LAK ΔSCF on r²SCAN geometries gives a metal with a share of the trapped electrons at interstitial H (charge -1; with two electrons trapped on metals) in In-Ga-Zn oxide (amorphous, 3:2:1 metal atomic ratio) (remark: not checked against measurements; a learned potential made the glass; without the cell's charged background, about 0.2 eV higher per unit of positive charge; most sites may ionize in a larger cell; some sites include a lasting rearrangement of the glass; most sites are probably less stable than at charge +1) a core-level In 3d binding-energy shift (relative to its element's mean in the defect-free film, mean over 45 sites where that is In) of -0.37 eV, a core-level In 3d binding-energy shift (relative to its element's mean in the defect-free film, lowest of 45 sites where that is In) of -0.93 eV, a core-level In 3d binding-energy shift (relative to its element's mean in the defect-free film, highest of 45 sites where that is In) of 0.09 eV, a core-level In 3d binding-energy shift (relative to its element's mean in the defect-free film, mean over the 10 sites where it's bonded to 3 O) of -0.42 eV, a core-level In 3d binding-energy shift (relative to its element's mean in the defect-free film, mean over the 22 sites where it's bonded to 4 O) of -0.34 eV and a core-level In 3d binding-energy shift (relative to its element's mean in the defect-free film, mean over the 11 sites where it's bonded to 5 O) of -0.40 eV.
HSE06-D3(BJ)//r²SCAN+rVV10 predicts that the reaction Mn* + SiCl4(g) → [1 Si in Mn's place, with 2 Cl adsorbed]* + MnCl2(g) at a top Mn atom (originally bonded to 5 O) on bare MnO(100) surface (surface unit cell of 1.35 nm²) (remark: not checked against measurements) has a reaction energy of the conversion of -2.17 eV.
LAK on r²SCAN geometries predicts that a Ga atom (bonded to 5 O; to 4 O without the defect; 3.46 Å from the defect) at interstitial H (charge +1; as a hydroxyl; nearest metals Ga at 2.3 Å, Ga at 2.7 Å, In at 2.7 Å, Ga at 2.8 Å and Ga at 2.9 Å) in amorphous In-Ga oxide (In:Ga = 1:2) (remark: such values missed their lab check; a learned potential made the glass; includes a lasting rearrangement of the glass) has a quadrupole coupling C_Q of ⁷¹Ga of -11.8 MHz.
LC-ωPBE-D3(BJ)/SMD//B3LYP-D4 predicts that the aqueous cleavage of the Si-O bond of SiF3-OAl(OH)3⁻ (a cluster model of a silicate of Al) by HF with H3O⁺ (associative route in 1 M pre-associated etchant with 3 extra explicit solvent waters) (remark: this method missed its lab check; includes the metal's uptake of water; the metal may hold too few waters; forms with a further bridge, which can be much lower, were left out) has a Gibbs energy of the third intermediate relative to the separated reactants (adduct, 25 °C) of -44.3 kJ/mol, a Gibbs energy of the fourth intermediate relative to the separated reactants (adduct, 25 °C) of -62.7 kJ/mol, a Gibbs energy of the fifth transition state relative to the separated reactants (Si-O breaks, 25 °C) of -17.2 kJ/mol and a Gibbs energy of the product complex relative to the separated reactants (25 °C) of -27.7 kJ/mol.
r²SCAN ΔSCF gives an In atom (with a share of the trapped electrons; neighbours O at 2.06, 2.14, 2.21 and 2.24 Å; nearest metal Zn at 2.73 Å; 5.04 Å from the defect) at interstitial H (charge -1; as a hydroxyl; nearest metals Zn at 2.3 Å, Zn at 2.4 Å, Zn at 2.7 Å, In at 2.7 Å and In at 3.0 Å) in a-InZnO (In:Zn = 2:1) (remark: not checked against measurements; a learned potential made the glass; it may ionize in a larger cell; metals trap two of the electrons, and in HSE06 such forms are almost never as stable as charge +1; without the cell's charged background, about 0.2 eV higher per unit of positive charge) a core-level In 3d binding-energy shift (relative to its element's mean in the defect-free film) of -0.99 eV.
LDA gives monoclinic (P21/c) Hf0.5Zr0.5O2 with La on 12.5% of the cation sites, Ti on 6.25% of the cation sites and compensating vacancies on 3.12% of the O sites (stress-free, one quasi-random Hf13Zr13La4Ti2O62 cell) (remark: not checked against measurements) a mean optical permittivity of 5.20.
RPBE on rescaled r²SCAN geometries gives (100) cleavage with Zr replacing Mo atoms at the fracture plane in molybdenum (space group Im3̄m) (2.52 Zr atoms/nm² (1 per 4 primitive surface cells), charge-neutral supercell, cleaved between atomic layers 1.58 Å apart) (remark: the same calculation in r2SCAN missed its lab check; may be of another magnetic state) a change in the relaxed work of separation per Zr atom (its segregation energy from the crystal to the new surface, negative if it embrittles) of -1.02 eV and a relative change in the relaxed work of separation (from the pure crystal's) of -6.8 %.
PBEsol on HSE06 geometries gives the Cl–Hf complex (ClO–HfAl) in corundum (alumina) (charge +1, spin 1/2, about C1 symmetry, nucleus: Cl with 3 Al at 2.13 to 2.27 Å and 1 Hf at 2.37 Å, part of the defect, 2.37 Å from the atom with the most spin) (remark: the isotropic part lacks core polarization; in a test radical the isotropic part was over 25% off the all-electron value) an isotropic ³⁵Cl hyperfine coupling a of 2.58 MHz and an axial ³⁵Cl hyperfine coupling b (A∥ = a + 2b) of 1.27 MHz.
HSE06 predicts that an O vacancy with added 2 F near the interface of SiO2 on Si0.5Ge0.5(001) strained to Si (0.3 Å deep in Si₀.₅Ge₀.₅, measured from interface 1) (remark: one site in one model) has a net spin moment (charge state 0) of 0.00 μB.
HSE06 + a hydrogenic model with r²SCAN's band mass predicts that Ca incorporated on the Bi sublattice (CaBi) in rhombohedral bismuth telluride (remark: spin-orbit coupling matters here, and is left out; this method missed its lab check) has a transition level above valence band (0/-1) of 0.00 eV and a transition level below conduction band (0/-1) of 0.86 eV.
TASK gives a Ga vacancy near the interface of SiO2 on the polar faces of GaN (6.0 Å into the GaN from interface 1, the Ga face, (0001), of GaN against SiO2, at a site bonded to 4 N) (remark: one site in one model; a metastable level in HSE06; the defect moves or rebonds away from this site; the same calculation in HSE06 missed its lab check) a transition level above valence band of GaN (+2/+1) of 0.56 eV.
CCSD(T)//ωB97X-D3(BJ) gives gaseous HfCpBr2 (name: dibromo(cyclopentadienyl)hafnium) (remark: not checked against measurements; a ground state's spin is unsure) an adiabatic electron affinity of 0.94 eV and an anion vertical detachment energy of 1.09 eV.